First-principles data

Task: estimate the r2SCAN result for interstitial H near the interface of SiO2 on relaxed Si0.25Ge0.75(001) (1.5 Å inside a-SiO<sub>2</sub> from interface 2, coordinated by 1 O (q = +1) or 1 Si (q = -1)) (remark: one site in one model; the H stays a proton, with its electrons on the stack's own atoms; the same calculation in HSE06 missed its lab check).
Answer: energy of the +1/0 transition level relative to the valence-band edge of Si<sub>0.25</sub>Ge<sub>0.75</sub> 0.06 eV